First-principles data

Sn<sub>2</sub>S<sub>3</sub>Se [C2/m, monoclinic], freestanding sheet, layer number N = 1 / DFT-LDA / cleavage energy: 0.21 J/m²
NbSeTe [P6<sub>3</sub>mc, hexagonal], freestanding sheet, layer number N = 1 / PBE+D3(BJ) / cleavage energy: 0.61 J/m²
BiSbSe<sub>2</sub>Te [R3m, rhombohedral], freestanding sheet, 2-layer stack / PBE+D3(BJ) / cleavage energy: 0.46 J/m²
Mo<sub>2</sub>S<sub>3</sub>Se [P2/m, monoclinic], freestanding sheet, 2-layer stack / PBE+D3(BJ) / cleavage energy: 0.54 J/m²